the gas-phase reaction Al(CH3CH(CH3)O)(CH3)2 + Si(OH)(OSiH3)3 → Al(CH3CH(CH3)O)(CH3)(OH) + Si(CH3)(OSiH3)3 (second reactant: a molecular model of a lone silanol; surface modeled: silica) was studied in PW6B95-D3(BJ)//ωB97X-D3(BJ) (remark: not checked against measurements), where its activation enthalpy at 298 K (from separated reactants, singlet path) equals 10.4 kJ/mol.

An O atom (bonded to C and Ge; one of 4 alike) of gaseous tetraethoxygermane (Ge(OEt)4) (isolated molecule) was studied in RPBE ΔSCF on r2SCAN+rVV10 geometries, where its core-level O 1s binding energy (from the vacuum level, calibrated to one measured line) equals 537.25 eV and its core-level O 1s binding-energy shift (relative to O bonded to 2 H in gaseous H2O) equals -2.65 eV.

Within LAK on r2SCAN geometries, a Ga atom (neighbours O at 1.83, 1.83 and 1.86 Å; H at 1.67 Å; nearest metal In at 3.03 Å; 1.67 Å from the defect) at an O vacancy holding two H (charge +2; as one H on metal and a hydroxyl; the missing O was bonded to 2 In, 1 Ga and 1 Zn; nearest metals Ga at 1.7 Å, Zn at 2.0 Å, In at 2.6 Å, In at 2.9 Å and Ga at 3.1 Å) in low-density a-InGaZnO₄ (ρ = 5.53 g/cm³) (remark: such values missed their lab check; a learned potential made the glass) is found to have a quadrupole coupling C_Q of ⁷¹Ga of -15.5 MHz and a field-gradient asymmetry η of 0.62.

Within DFT-r2SCAN, a magnesium vacancy defect adjacent to a sodium dopant on a magnesium site in MgO [Fm-3m, no. 225] (in its lowest form at each charge) (remark: not checked against measurements) is found to have a relaxation volume (charge 0) of 5.7 Å³.